Calculated properties

Compound & Space group & Method & Remark & Result \\
\hline
Hf5Ni & P4/mmm & PBEsol+DMFT & - & largest lasting magnetic moment of any d shell in the paramagnetic regime 0.107 μ_B; max. d-shell μ_inst 1.037 μ_B; quasiparticle mass renormalization 1.060 \\
ordered ZrTiSi0.5Ge0.5 & Imma & vdW-DF-cx & doubtful: it includes the strain energy of another functional's geometry & ΔEf -0.8 eV per atom \\